Calculated properties

We ran r2SCAN+rVV10 on the band of the O-H stretch of OH bonded to two Zr (the lower in wavenumber of 2 such; one mode per cell) at the reacting site after the step O-H* + MoO2Cl2 → O-MoO2Cl* + HCl on hydroxylated monoclinic ZrO2(-111), with 4.5 bridging OH per nm² (1.3 nm² cell) (remark: the product may have lower forms) and found that its mean length of the stretching bonds is 0.964 Å and its Cartesian force constant between the bond's two atoms (along the bond) is 48.8 eV/Å². We ran PBEsol on the band of the antisymmetric Si-H stretch of SiH2 bonded to Si (one mode per cell) at the reacting site after the step Si2H6(g) → Si2H5* + H* (at the two atoms of one dimer (bare Si and bare Si)) on pristine Si(001)(2×1) (computational cell 2.4 nm² in area) (remark: the product may have lower forms) and found that its mean length of the stretching bonds is 1.502 Å. When the band of the symmetric N-C stretch of CH3 bonded to N (mixed with the rock of CH3 bonded to N; one mode per cell) at the reacting site after the step SiMe3(NMe2) → SiMe3* + NMe2* on adsorbate-free (0001) surface of the α polymorph of Al2O3 (computational cell 1.4 nm² in area) is calculated with PBEsol (remark: the product may have lower forms), the mean length of the stretching bonds is 1.441 Å. When the band of the Al-N stretch of NH2 bonded to Al (mixed with the motion of the slab's own bonds; the higher in wavenumber of 2 such; one mode per cell) on AlN(0001), with NH2 on three in four of the top Al atoms and NH3 on the rest (1.0 nm² cell) is calculated with rev-vdW-DF2 (remark: the slab has an unscreened polarization field), the mean length of the stretching bonds is 1.869 Å. We ran r2SCAN+rVV10 on the band of the symmetric Si-O stretch of O bonded to two Si (mixed with the symmetric Si-C stretch of CH3 bonded to Si; rock of CH3 bonded to Si; one mode per cell) at the reacting site after the step O-H* + SiMe2(NMe2)2 → O-SiMe2(NMe2)* + HNMe2 on α-cristobalite SiO2(101) surface with 4.9 single silanol groups per nm² (computational cell 1.6 nm² in area) (remark: the product may have lower forms) and found that its mean length of the stretching bonds is 1.625 Å and its Cartesian force constant between the bond's two atoms (along the bond) is 25.6 eV/Å². When the band of the O-H stretch of weakly hydrogen-bonded OH bonded to three Mg (3 modes per cell) at the reacting site after the step O-H* + SiMe3(NMe2) → O-SiMe3* + HNMe2 on hydroxylated MgO(111), with 13.1 bridging OH per nm² (computational cell 0.9 nm² in area) is calculated with r2SCAN+rVV10 (remark: the product may have lower forms), the mean length of the stretching bonds is 0.952 Å, the Cartesian force constant between the bond's two atoms (along the bond) is 53.0 eV/Å² and the hydrogen-bond length from H to C is 2.24 Å. When the band of the symmetric W-F stretch of F bonded to W (mixed with the bend of OH bonded to two Hf; one mode per cell) at the reacting site after the step O-H* + WF6 → O-WF5* + HF on hydroxylated monoclinic HfO2(-111), with 2.3 terminal OH and 2.3 bridging OH per nm² (1.3 nm² cell) is calculated with rev-vdW-DF2 (remark: the product may have lower forms), the mean length of the stretching bonds is 1.861 Å. When the band of the symmetric N-H stretch of NH2 bonded to Mo (one mode per cell) at the reacting site after the step N-MoF5* + NH3 → N-MoF4(NH2)* + HF (earlier: MoF6 binds at N-H and loses F as HF; one surface proton had also moved) on β-Si3N4(0001) with 6.0 NH2/nm² and 6.0 NH/nm² (computational cell 1.5 nm² in area) is calculated with rev-vdW-DF2 (remark: the product may have lower forms), the mean length of the stretching bonds is 1.021 Å. When the band of the Si-Cl stretch of Cl bonded to Si (mixed with the motion of the slab's own bonds; 4 modes per cell) on Cl-passivated Si0.5Ge0.5(100)-2×1 surface with one Cl atom per dimer atom (computational cell 1.2 nm² in area) is calculated with r2SCAN+rVV10 (remark: one random arrangement of the alloy), the mean length of the stretching bonds is 2.044 Å and the Cartesian force constant between the bond's two atoms (along the bond) is 15.8 eV/Å². We ran rev-vdW-DF2 on the band of the symmetric Ge-H stretch of GeH3 bonded to Si (one mode per cell) at the reacting site after the step GeH4(g) → GeH3* + H* (at the two atoms of one dimer (bare Si and bare Si)) on clean Si0.25Ge0.75(001)-2×1 (computational cell 2.5 nm² in area) (remark: the product may have lower forms) and found that its mean length of the stretching bonds is 1.545 Å. We ran rev-vdW-DF2 on the band of the antisymmetric Si-H stretch of SiH3 bonded to Ge (4 modes per cell) at the reacting site after the step Si2H6(g) → SiH3* + SiH3* (at the two atoms of one dimer (bare Ge and bare Ge)) on otherwise hydrogen-saturated 2×1 germanium (001) surface (computational cell 2.6 nm² in area) (remark: the product may have lower forms) and found that its mean length of the stretching bonds is 1.496 Å. When the band of the antisymmetric N-C stretch of CH3 bonded to N (mixed with the skeletal bend at Hf bonded to three N and three Ru; one mode per cell) at the reacting site after the step Hf(NMe2)4 → Hf(NMe2)3* + NMe2* on uncovered (0001) face of ruthenium (computational cell 1.0 nm² in area) is calculated with r2SCAN+rVV10 (remark: the product may have lower forms), the mean length of the stretching bonds is 1.446 Å, the Cartesian force constant between the bond's two atoms (along the bond) is 20.4 eV/Å² and the share of the named motion in the band is 62 %.